{"formula": "short-circuited Mo(110)/Hf₀.₅Zr₀.₅O₂(001)/Mo(110) capacitor with a polar Pca2_1 film", "case": "8 cation planes thick, ordered alloy, bcc Mo strained to fit the film, abrupt single-domain model, polarization counted from cubic fluorite, with 1/2 N added for each outermost cation at its top interface, polarized toward the top interface, at the interface that the polarization points away from", "xc": "r2SCAN+rVV10", "remark": "not checked against measurements", "areal density of Zr(film)–Mo(electrode) contacts [per nm²]": 13.9, "shortest Zr(film)–Mo(electrode) distance [Å]": 2.94, "average Zr(film)–Mo(electrode) contact distance [Å]": 3.41}